compound & space group & system & method & calculated lowest direct band-gap energy E$_{dir}$ [eV] \\
\hline
tetragonal In$_2$AlN$_3$ & I-4m2 & (001) in-plane biaxial strain of -0.75% & r2SCAN meta-GGA & 0.867 \\